## Zr2Ag (I4/mmm), +1.5% biaxial strain in the (001) plane
PET-OMat-S (machine-learned potential) results
lowest optical phonon at the zone centre (negative if imaginary): 107.5 cm⁻¹

## B2AsSb (P-4m2)
PET-OMat-S (machine-learned potential) results
mean lattice thermal conductivity at 300 K: 252.8 W/(m K)
lattice thermal conductivity across the c axis at 300 K: 289.2 W/(m K)
lattice thermal conductivity along the c axis at 300 K: 179.9 W/(m K)
mean lattice thermal conductivity at 300 K with a single isotope of each element: 322.7 W/(m K)